HfO2 (space group Pca21), H migration by the interstitial mechanism, path: the lowest for long-range travel along one line, charge -1
functional: r²SCAN
remark: not checked against measurements
lowest principal value of the elastic dipole difference, saddle point minus orientation-averaged ground state (positive = expansive): -14.3 eV
middle eigenvalue of ΔP = P$_{saddle}$ − ⟨P$_{ground}$ state⟩, with ⟨ ⟩ the average over orientations (positive for lattice expansion): -2.0 eV
ΔP$_{max}$, largest principal elastic dipole of the transition state after subtracting the orientation-averaged ground-state dipole (positive for dilatation of the crystal): 6.8 eV